First-principles data

- (010)-oriented orthorhombic ZnSnN2 surface (Pna2_1), 10.1 Å thick: HSE12s IP 6.16 eV
- USi3 (Pm-3m), Zr atom occupying a U lattice site, 1 in every 8 substituted: r2SCAN+SOC (remark: doubtful: it includes the strain energy of another functional's geometry) energy of substitution 0.77 eV
- CuC3NH4I (P-1), two-dimensional (2D) nanosheet, 2-layer: DFT-LDA IP 4.59 eV
- (10-10)-oriented LuPtSn surface (P-62m), 19.1 Å thick: r2SCAN+SOC work function 3.63 eV
- (0001)-oriented Ba3RuN3 surface (P6_3/m), 8.2 Å thick: DFT-LDA work function 1.77 eV
- (110)-oriented IrPtGe4 surface (I4_1/amd), 6.3 Å thick: r²SCAN E_surf 1.04 J/m²
- Cd3HgZn2S6 (P3m1), P substituting for S (site 5 of 6), 1 in 18: DD-r2SCANH (remark: doubtful) net μ_spin per cell 0.000 μ_B, maximum site-projected spin moment 0.000 μ_B
- CdHg2Te3 (F222), Ga atom occupying a Hg lattice site, 1 in every 10 substituted: r²SCAN electronic density of states near the Fermi level (within about 0.4 eV) 0.355 states/eV per atom